Computed values

DFT-HSE06 gives a copper-on-yttrium substitution in bixbyite yttrium sesquioxide (Y site surrounded by 6 O atoms averaging 2.28 Å away, m_tot(q = 0) = 2 μB, m_tot(q = -1) = 1 μB, q = 0 not in its ground-state configuration) (remark: the carrier changes its orbital on the way; the host also self-traps holes; from an extrapolated curve; such barriers missed their lab check, and real ones can be far lower) a classical hole trapping barrier from configuration-coordinate potential energy curves, defect charge -1 before capture of 0.01 eV.
DFT-HSE06 gives Mg on Zn's site next to N on O's site in InGaZnO4 (space group P2/m) (with its cations ordered, on the O site with 2 Ga + 2 Zn neighbours at a mean 2.03 Å, net spin 1 μB at charge +2 and 0 μB at charge +1, in a metastable form at charge +2) (remark: one charge is never the lowest (negative U); the pair isn't bound at some charges; such barriers missed their lab check, and real ones can be far lower) an E_b,n (classical, CC diagram, q = +2 before capture) of 0.04 eV, a Marcus barrier for conduction-band electron capture by the +2 charge state of 0.05 eV, a classical hole trapping barrier from configuration-coordinate potential energy curves, defect charge +1 before capture of 0.03 eV and a Marcus barrier height for hole trapping at the defect with charge +1 of 0.03 eV.
DFT-r2SCAN gives the scandium–copper complex (Sc(Hf)–Cu(i)) in monoclinic hafnium(IV) oxide (M_tot = 0 μ_B at q = +2, M_tot = 1 μ_B at q = +1) (remark: the host also self-traps holes; such barriers missed their lab check, and real ones can be far lower) a classical hole trapping barrier from configuration-coordinate potential energy curves, defect charge +1 before capture of 0.02 eV and a Marcus barrier height for hole trapping at the defect with charge +1 of 0.03 eV.
DFT-HSE06 gives a chlorine-on-oxygen substitution in monoclinic zirconium(IV) oxide (3-fold Zr-coordinated O site, mean distance 2.09 Å, total magnetic moment 1 μB for q = +2 and 0 μB for q = +1) (remark: one charge is never the lowest (negative U); such barriers missed their lab check, and real ones can be far lower) an E_b,n (classical, CC diagram, q = +2 before capture) of 2.19 eV.
DFT-r2SCAN predicts that a cobalt-on-titanium substitution in anatase titanium(IV) oxide (space group I4_1/amd) (M_tot = 2 μ_B at q = +1, M_tot = 1 μ_B at q = 0) (remark: the same atoms are lower as another defect; from an extrapolated curve; such barriers missed their lab check, and real ones can be far lower) has an E_b,n (classical, CC diagram, q = +1 before capture) of 0.48 eV.
DFT-r2SCAN gives a gold-on-cadmium substitution in cadmium(II) telluride (M_tot = 1 μ_B at q = 0, M_tot = 0 μ_B at q = -1) (remark: such barriers missed their lab check, and real ones can be far lower) an E_b,n (classical, CC diagram, q = 0 before capture) of 1.05 eV, a Marcus barrier for conduction-band electron capture by the 0 charge state of 1.69 eV and a Marcus barrier height for hole trapping at the defect with charge -1 of 0.07 eV.
DFT-r2SCAN predicts that the carbon–fluorine complex (C(Si)–F(i)) in 4H-carborundum (at the h site of Si, total magnetic moment 1 μ_B for q = 0 and 0 μ_B for q = -1, metastable configuration for q = -1) (remark: one charge is never the lowest (negative U); the pair isn't bound at some charges; such barriers missed their lab check, and real ones can be far lower) has an E_b,n (classical, CC diagram, q = 0 before capture) of 0.09 eV.
DFT-HSE06 predicts that the vacancy–vacancy complex (V(C)–V(C)) in cubic diamond (carbon) (M_tot = 0 μ_B at q = +2, M_tot = 1 μ_B at q = +1) (remark: such barriers missed their lab check, and real ones can be far lower) has a classical hole trapping barrier from configuration-coordinate potential energy curves, defect charge +1 before capture of 0.08 eV and a Marcus barrier height for hole trapping at the defect with charge +1 of 0.08 eV.